Computed values

Within PBE, Si4 Ta1 Ti1 (F222, No. 22) is found to have a mean density of states in a window of roughly ±0.4 eV centred on EF of 0.287 states/eV per atom.